According to r2SCAN molecular dynamics, one impact of a neutral 35 eV Ar atom on p(2×2) asymmetric-dimer model of clean Si(100) (impact along the surface normal, aimed at 0.1 Å from the centre of the broadest gap between the top-lying atoms, b = 2.00 Å relative to Si 1.4 Å below the top and b = 0.10 Å relative to Si 2.7 Å below the top, slab at 0 K, depths from the host's highest atom, sign negative above it) (remark: one trajectory, not a mean) has an E_kin,proj(t = 1 fs) of 35.03 eV, an E_kin,proj(t = 6 fs) of 34.98 eV, an E_kin,proj(t = 11 fs) of 34.68 eV, an E_kin,proj(t = 16.1 fs) of 33.51 eV, an E_kin,proj(t = 21.3 fs) of 29.89 eV and an E_kin,proj(t = 26.9 fs) of 21.91 eV. According to r2SCAN molecular dynamics, one impact of a neutral 25 eV Ar atom on restructured form of amorphous SiO2 with F (incident along the normal, aimed at a point 0.1 Å from the highest atom, which is F, on a line that passes 0.10 Å from F 0.8 Å above the top and 1.02 Å from Si 0.4 Å below the top, slab at 0 K, depths below the host's highest atom, negative above it) (remark: the total energy wasn't well conserved; one trajectory, not a mean; a learned potential made the glass) has an E_kin,proj(t = 1.2 fs) of 25.00 eV, an E_kin,proj(t = 7.1 fs) of 24.85 eV, an E_kin,proj(t = 13.1 fs) of 22.76 eV, an E_kin,proj(t = 20 fs) of 10.24 eV, an E_kin,proj(t = 41.5 fs) of 0.71 eV and an E_kin,proj(t = 74.8 fs) of 0.69 eV. According to r2SCAN molecular dynamics, one impact of a neutral 25 eV F atom on pristine ruthenium (0001) surface (normal impact, in-plane distance from the aim point 0.77 Å for outermost-layer Ru and 1.30 Å for Ru at depth 2.0 Å, sample at 0 K, depths referenced to the topmost host atom, negative outward) (remark: one trajectory, not a mean) has an E_kin,proj(t = 28.3 fs) of 17.46 eV, an E_kin,proj(t = 33 fs) of 18.58 eV, an E_kin,proj(t = 37.6 fs) of 18.54 eV, an E_kin,proj(t = 46.8 fs) of 17.64 eV and an E_kin,proj(t = 51.6 fs) of 16.94 eV. At the r2SCAN molecular dynamics level, one impact of a neutral 50 eV Ar atom on restructured model of amorphous Si3N4 containing NH2 and NH (incident 75° off normal, on a line 0.93 Å from H 0.8 Å below the top and 1.55 Å from N 1.4 Å below the top, slab at 0 K, depth measured down from the highest host atom, negative above it) (remark: one trajectory, not a mean; a learned potential made the glass) shows an E_kin,proj(t = 22.6 fs) of 40.48 eV, an E_kin,proj(t = 27.2 fs) of 41.13 eV, an E_kin,proj(t = 54.4 fs) of 42.33 eV, an E_kin,proj(t = 81.6 fs) of 41.69 eV, an E_kin,proj(t = 108.7 fs) of 41.26 eV and an E_kin,proj(t = 135.8 fs) of 41.57 eV. At the r2SCAN molecular dynamics level, one impact of a neutral 25 eV Ar atom on hydroxylated monoclinic HfO2(-111), with 2.3 terminal OH and 2.3 bridging OH per nm², after adding 3.1 HF per nm² (normal incidence, aim point 0.1 Å from the highest-lying Hf, line–atom distances 0.69 Å (F, 0.3 Å above top) and 0.10 Å (Hf, 1.6 Å below top), 0 K slab, at the peak of the force on the projectile) (remark: the total energy wasn't well conserved; one trajectory, not a mean) shows a projectile kinetic energy of 13.89 eV. At the r2SCAN molecular dynamics level, one impact of a neutral 25 eV Kr atom on GaN(0001) with three Cl for every four top Ga atoms (normal incidence, impact parameters 1.42 Å to Cl (1.8 Å above the surface) and 0.16 Å to Ga (0.1 Å below), slab at 0 K, depth measured from the topmost host atom, positive inward) (remark: one trajectory, not a mean) shows an E_kin,proj(t = 66.5 fs) of 4.89 eV, an E_kin,proj(t = 145.1 fs) of 1.25 eV, an E_kin,proj(t = 209.7 fs) of 2.06 eV, an E_kin,proj(t = 285.5 fs) of 3.66 eV and an E_kin,proj(t = 330.4 fs) of 3.75 eV. At the r2SCAN molecular dynamics level, one impact of a neutral 35 eV Ar atom on WSe2 monolayer (arriving at 90° to the surface plane, directed at a point 0.1 Å from the center of the broadest gap among the uppermost atoms, line of approach 1.81 and 1.94 Å from two top selenium atoms, target at 0 K, depths beneath the host's outermost atom, negative toward the vacuum) (remark: one trajectory, not a mean) shows an E_kin,proj(t = 1 fs) of 35.02 eV, an E_kin,proj(t = 6 fs) of 34.90 eV, an E_kin,proj(t = 11 fs) of 34.08 eV, an E_kin,proj(t = 16.2 fs) of 30.94 eV, an E_kin,proj(t = 21.7 fs) of 23.52 eV and an E_kin,proj(t = 22.9 fs) of 21.61 eV. According to r2SCAN molecular dynamics, one impact of a neutral 5 eV Cl atom on WS2 monolayer (normal incidence, aimed 0.1 Å from the highest W atom, path passing 1.77 Å from one top S and 1.80 Å from another, slab at 0 K, depth below the host's highest atom (negative above)) (remark: one trajectory, not a mean) has an E_kin,proj(t = 1.3 fs) of 5.34 eV, an E_kin,proj(t = 12.9 fs) of 5.39 eV, an E_kin,proj(t = 24.7 fs) of 4.79 eV, an E_kin,proj(t = 41.2 fs) of 1.61 eV, an E_kin,proj(t = 44.2 fs) of 1.02 eV and an E_kin,proj(t = 75.7 fs) of 1.37 eV.